DFT results

HSE run on SrLaPd2Sb2 in No. 164 finished: energy of formation = -1.24 eV per atom
GGA-PBEsol run on MgHg2WN4 in No. 121 finished: lowest optical phonon at the zone centre (negative if imaginary) = 42.56 cm⁻¹
MS-PBEl run on YLiO2 in No. 194 finished: theoretical smallest direct gap = 3.818 eV
OFR2 run on TiWVC3 in No. 156, +1% (10-10) biaxial strain finished: density of states within about 0.2 eV of the Fermi level = 0.496 states/eV per atom
GGA-PBEsol run on Ga3AlNP3 in No. 25 finished: bulk modulus = 100 GPa
LDA run on YZnCuSi2 in I-4m2 finished: energy of formation = -0.54 eV per atom
RPA@r2SCAN run on YWN3 in No. 26 finished: energy of formation = -1.02 eV per atom
HSE run on ordered AlAs0.25Sb0.75 in No. 160 (remark: without LO-TO splitting) finished: top optical phonon = 363 cm⁻¹